When the homogeneous gas-phase abstraction Ru(C4H6)(C6H5C2H5) + O → Ru(cyclo[C(CHCH3)CHCHCHCHCH])(CH2CHCHCH2) + OH (PhEt: ethylbenzene) is calculated with ωB97X-D3(BJ), the Hirshfeld charge on the Ru in the first product is 0.33 e, the O-H distance (new bond in the second product) is 0.98 Å, the O-H Mayer bond order (new bond in the second product) is 0.99 and the Hirshfeld charge on the O in the second product is -0.17 e.